DFT results

Q: What does DFT-r2SCAN give for tetragonal CaNi4Cu8 [I4/mmm, #139]?
A: The real part of the dielectric constant at a wavelength of 633 nm is -5.9 and the optical dielectric constant (imaginary part, 633 nm) is 18.

Task: estimate the DFT-r2SCAN result for hexagonal URuGa [P-62m, #189].
Answer: real part of the dielectric constant at a wavelength of 633 nm 3.9 and optical dielectric constant (imaginary part, 633 nm) 27

Task: estimate the DFT-r2SCAN result for tetragonal Ti2TaP2 [P4/mbm, #127].
Answer: real part of the dielectric constant at a wavelength of 633 nm -3.3 and optical dielectric constant (imaginary part, 633 nm) 17

Q: What does DFT-r2SCAN give for orthorhombic LaScNi2Al4 [Amm2, #38]?
A: The real part of the dielectric constant at a wavelength of 633 nm is 0.68 and the optical dielectric constant (imaginary part, 633 nm) is 21.